First-principles data

r2SCAN ΔSCF on r2SCAN+rVV10 geometries gives a Si atom (bonded to 3 C and Cl) of intact adsorbed SiMe3Cl on clean (100) surface of silicon with p(2×2) ordering of buckled dimers (at a coverage of 0.85/nm²) (remark: not checked against measurements; at best metastable, as a reacted form is lower) an initial-state part of the Si 2p3/2 shift (relative to Si bonded to 3 C and Cl in gaseous SiMe3Cl) of 1.60 eV.
r2SCAN ΔSCF on r2SCAN+rVV10 geometries predicts that a surface Si atom (bonded to 3 Ge; 0.9 Å below the surface's top heavy atom) of (100)-oriented Si0.5Ge0.5 with a bare surface (tilted dimers, p(2×2) superstructure) (remark: one random arrangement of the alloy) has an initial-state component of the Si 2p3/2 binding energy shift with respect to the substrate line of 0.49 eV.
r2SCAN ΔSCF on r2SCAN+rVV10 geometries gives a Si atom (bonded to O and 3 C) of intact adsorbed SiMe3(OH) on bare CoSi2(111), ending in a Si-Co-Si trilayer (coverage 0.91 per nm²) (remark: not checked against measurements) an initial-state part of the Si 2p3/2 shift (relative to Si bonded to O and 3 C in gaseous SiMe3(OH), after adding the adsorbate-free surface's work function) of 2.23 eV.
r2SCAN ΔSCF on r2SCAN+rVV10 geometries predicts that a surface Si atom (bonded to 3 N; 0.5 Å below the surface's top heavy atom; one of 9 alike) of adsorbate-free β-Si3N4(0001) (remark: its lab check passed, but had no case like this; the surface is metastable, as it has a lower form) has an initial-state component of the Si 2p3/2 binding energy shift with respect to the substrate line of 0.56 eV.
r2SCAN ΔSCF on r2SCAN+rVV10 geometries predicts that a Si atom (bonded to N and 3 C) of intact adsorbed SiMe3(NEt2) on pristine Ru(0001) (at a coverage of 0.99/nm²) (remark: not checked against measurements) has an initial-state part of the Si 2p3/2 shift (relative to Si bonded to N and 3 C in gaseous SiMe3(NEt2), after adding the adsorbate-free surface's work function) of 2.21 eV.
r2SCAN ΔSCF on r2SCAN+rVV10 geometries predicts that a Si atom (bonded to N and 3 C) of intact adsorbed SiMe3(NMe2) on bare Co(0001) (coverage 1.19 per nm²) (remark: not checked against measurements) has an initial-state part of the Si 2p3/2 shift (relative to Si bonded to N and 3 C in gaseous SiMe3(NMe2), after adding the adsorbate-free surface's work function) of 1.88 eV.
r2SCAN ΔSCF on r2SCAN+rVV10 geometries gives a Si atom (bonded to O and 3 C) of intact adsorbed SiMe3(OMe) on pristine Rh(111) (at a coverage of 1.01/nm²) (remark: not checked against measurements) an initial-state part of the Si 2p3/2 shift (relative to Si bonded to O and 3 C in gaseous SiMe3(OMe), after adding the adsorbate-free surface's work function) of 1.66 eV.